First-principles data

| formula | space group | case | functional | remark | result |
|---|---|---|---|---|---|
| monoclinic zirconium dioxide | P21/c, No. 14 | complex formed by a vacant O site and substitutional Cl on the O site, charge -2, spin 1/2, on the O site with 4 Zr at a mean 2.21 Å and the O site with 3 Zr at a mean 2.09 Å, about C1 symmetry, nucleus: Zr with 7 O at 2.06 to 2.25 Å, 3.44 Å from the atom with the most spin | PBEsol on HSE06 geometries | not checked against measurements | e²qQ/h (⁹¹Zr) -26.7 MHz |
| ordered Hf0.5Zr0.5O2 | Pc, No. 7 | substitutional Ga on the Hf site, polar orthorhombic phase, Hf and Zr in alternate (001) planes, charge 0, spin 1/2, about C1 symmetry, nucleus: Zr with 7 O at 2.01 to 2.36 Å, 2.36 Å from the atom with the most spin | r2SCAN on HSE06 geometries | a lower, rearranged state exists | e²qQ/h (⁹¹Zr) -44.4 MHz; Voronoi atomic spin population ρ -0.008 electrons |